{"formula": "AgSrI5Br", "sg": "P1, #1", "xc": "DFT-PBEsol", "lowest zone-center optical phonon frequency (negative if imaginary) [cm⁻¹]": 23.84}